First-principles data

[r2SCAN] Y2Pd2CdHgGe4 in C222: mean interatomic distance between mercury and its 8 nearest neighbouring atoms = 2.802 Å
[r2SCAN] Co2Ni2Ga3Hg in Fmmm: mean interatomic distance between mercury and its 8 nearest neighbouring atoms = 2.560 Å
[r2SCAN] Co2Ni2GaHg3 in Fmmm: mean interatomic distance between mercury and its 8 nearest neighbouring atoms = 2.673 Å